Simulation summary

clean Si(100)-p(2×2) (buckled dimers) + 13.5 Cl/nm², one impact of a neutral 25 eV Ar atom, incident along the normal, on a line that passes 1.76 Å from Cl 2.7 Å below the top and 1.50 Å from Si 7.7 Å below the top, slab at 0 K, depths below the host's highest atom, negative above it by r2SCAN molecular dynamics (remark: one trajectory, not a mean) => slab KE at t = 1.2 fs 0.00 eV, slab KE at t = 7.1 fs 0.00 eV, slab KE at t = 13 fs 0.00 eV, slab KE at t = 19.1 fs 0.05 eV, slab KE at t = 25.3 fs 0.36 eV, slab KE at t = 31.7 fs 1.02 eV
α-quartz SiO₂(0001) with 9.7 geminal silanols/nm² and 5.6 added HCl/nm², one impact of a neutral 25 eV Ar atom, incident along the normal, on a line that passes 1.41 Å from Cl 2.6 Å above the top and 1.92 Å from H 2.7 Å above the top, slab at 0 K, depths below the host's highest atom, negative above it by r2SCAN molecular dynamics (remark: the total energy wasn't well conserved; one trajectory, not a mean) => slab KE at t = 34 fs 7.29 eV, slab KE at t = 41.3 fs 7.82 eV, slab KE at t = 86.8 fs 10.64 eV, slab KE at t = 234.8 fs 8.70 eV, slab KE at t = 341.4 fs 6.80 eV, slab KE at t = 467.9 fs 4.17 eV
structurally rearranged amorphous Si₃N₄ surface bearing NH₂ and NH groups, one impact of a neutral 25 eV H atom, incident along the normal, on a line that passes 1.12 Å from N 4.2 Å below the top and 0.41 Å from Si 5.2 Å below the top, slab at 0 K, depths below the host's highest atom, negative above it by r2SCAN molecular dynamics (remark: one trajectory, not a mean; a learned potential made the glass) => slab KE at t = 5.6 fs 0.00 eV, slab KE at t = 6.5 fs 0.01 eV, slab KE at t = 8.5 fs 0.51 eV, slab KE at t = 13.1 fs 1.68 eV, slab KE at t = 20 fs 0.83 eV, slab KE at t = 26.2 fs 0.95 eV
single-layer MoS₂ nanosheet, one impact of a neutral 25 eV F atom, incident along the normal, on a line that passes 1.44 Å from S at the top and 1.89 Å from S at the top, slab at 0 K, depths below the host's highest atom, negative above it by r2SCAN molecular dynamics (remark: one trajectory, not a mean) => slab KE at t = 25.6 fs 2.47 eV, slab KE at t = 34.8 fs 3.31 eV, slab KE at t = 45.3 fs 4.31 eV, slab KE at t = 60.6 fs 3.22 eV, slab KE at t = 70.8 fs 2.89 eV, slab KE at t = 112.2 fs 5.79 eV
Mo(110) with 0.5 ML O in threefold hollows, (2×1), one impact of a neutral 15 eV Ar atom, incident along the normal, on a line that passes 0.97 Å from Mo 0.1 Å below the top and 1.70 Å from Mo at the top, slab at 0 K, depths below the host's highest atom, negative above it by r2SCAN molecular dynamics (remark: one trajectory, not a mean) => slab KE at t = 162.9 fs 4.40 eV, slab KE at t = 288.9 fs 3.19 eV